Computed values

When the (021) surface of EuNi5As3 [Cmcm] (ending in half a plane of Ni over Eu) is calculated with r2SCAN, the moment within spheres of topmost atoms (Eu) is 6.84 μB.
When the Cr(BF4)2(11-1) surface [#15] (top layer F, then B) is calculated with r²SCAN+U, the moment within spheres of topmost atoms (Cr) is 3.16 μB.
We ran r²SCAN+rVV10 on the C6H6CuN8O4(10-1) surface [#14] (top layer OH, then N) and found that its moment within spheres of topmost atoms (Cu) is 0.65 μB.
We ran r2SCAN on the (100) surface of ZrFeSi [Pnma] (ending in Zr over Fe) and found that its moment within spheres of topmost atoms (Fe) is 1.61 μB.
When the (02-21) facet of potassium hexafluoroiridate(V) (KIrF6) [#148] (top layer F, then a half-occupied layer of K and F) is calculated with r2SCAN, the moment within spheres of topmost atoms (Ir) is 0.88 μB.
We ran r2SCAN on the cubic Laves phase GdRh2(100) surface (top layer a half-occupied layer of Rh, then Gd) and found that its moment within spheres of topmost atoms (Gd) is 7.09 μB.
We ran r2SCAN on the AgCu2MnSe4(001) surface [#121] (top layer a half-occupied layer of Cu, then 2 Se) and found that its moment within spheres of topmost atoms (Mn) is 3.25 μB.
When the CrTi3S6(0001) surface [#148] (top layer a half-occupied layer of Cr, then 3 S) is calculated with r2SCAN, the moment within spheres of topmost atoms (Cr) is 3.52 μB.
We ran r2SCAN on the Sc2CrC3(010) surface [#55] (top layer C, then Sc) and found that its moment within spheres of topmost atoms (Cr) is 1.60 μB.
When the Ba2Ru7O18(011) surface [#2] (top layer O (out of 3 O), then O, Ru, 2 O (out of 3 O) and Ru) is calculated with r2SCAN, the moment within spheres of topmost atoms (Ru) is 0.85 μB.
We ran r2SCAN on the CeAu4Si2(010) surface [#65] (top layer 2 Au, then Si) and found that its moment within spheres of topmost atoms (Ce) is 1.00 μB.
When the (110) facet of gadolinium hexaboride (GdB6) [#221] (top layer a half-occupied layer of GdB2, then 2 B) is calculated with r2SCAN, the moment within spheres of topmost atoms (Gd) is 6.94 μB.
We ran r2SCAN on the (110) surface of In2Cr3O8 [C2/m] (ending in O over O and In) and found that its moment within spheres of topmost atoms (Cr) is 1.53 μB.
When the HfCr2(111) surface [#227] (top layer a half-occupied layer of Cr, then Hf) is calculated with r2SCAN, the moment within spheres of topmost atoms (Cr) is 3.58 μB.
When the ErNi4Au(110) surface [#216] (top layer a half-occupied layer of Ni, then ErNi2Au) is calculated with r2SCAN (remark: 4f moments left out), the moment within spheres of topmost atoms (Ni) is 0.63 μB.
When the (10-1) facet of lead cobalt tungstate (Pb2CoWO6) [#12] (top layer 2 O, then O) is calculated with r²SCAN+U, the moment within spheres of topmost atoms (Co) is 2.47 μB.